DFT results

HSE run on In2Si2O7 (space group C2/m), Mg on In's site (remark: further charges may be stable) finished: (0/1-) acceptor level above the valence band = 0.90 eV, (0/1-) acceptor level below the conduction band = 3.82 eV